DFT results

* WS2, 2D sheet, 180°-twisted bilayer, S-on-W stacking: optB88-vdW ionization energy 5.53 eV
* NbWMo6 [Pmmm], 1 + 1 superlattice: optB88-vdW density of states within about 0.4 eV of the Fermi level 0.565 states/eV per atom, shear modulus (Hill average) 110.5 GPa, Young's modulus (Hill average) 289.4 GPa